Simulation summary

Co4Nb5Ge (#12) | r²SCAN | density: 8.53 g/cm³ | energy above competing phases: 130 meV/atom | cohesive energy: 5.61 eV/atom | states at Fermi level: 0.71 per eV per atom
Nb3Pd (Pm-3n), (100) surface | r²SCAN | surface energy: 2.46 J/m2
Nb3K2SbO11 (#2) | r²SCAN | energy of formation: -2.54 eV/atom
Au4Cu2La (#62) | r²SCAN | volume: 18.4 Å³/atom
Ba2SmMgN3 (Pc) | r²SCAN | energy of formation: -0.92 eV/atom
ScYSi (#139) | revTPSS (remark: the magnetic order is undecided) | largest atomic moment: 0.09 μB | magnetisation: 0.06 T | size of the spin polarisation at Fermi level: 8 % | lead of parallel spins over the best other order: 1 meV per magnetic atom
InCuO3 (#161) | r2SCAN+U | density: 6.94 g/cm³ | energy above competing phases: 119 meV/atom
TaMnN (#129) | GGA-PBEsol | energy of formation: -0.79 eV/atom
Rh2BaSiS6 (#2) | r²SCAN | computed least direct gap: 0.78 eV
Be2Zn3O5 (#33) | r²SCAN | volume: 9.5 Å³/atom
La2MnN2 (I4/mmm) | r²SCAN | density: 6.64 g/cm³ | energy above competing phases: -46 meV/atom | cohesive energy: 5.40 eV/atom | states at Fermi level: 0.22 per eV per atom
In2Co2Si3 (#164) | r²SCAN (remark: the magnetic order is undecided) | largest atomic moment: 0.89 μB | magnetisation: 0.04 T | size of the spin polarisation at Fermi level: 4 % | lead of parallel spins over the best other order: 0.0 meV per magnetic atom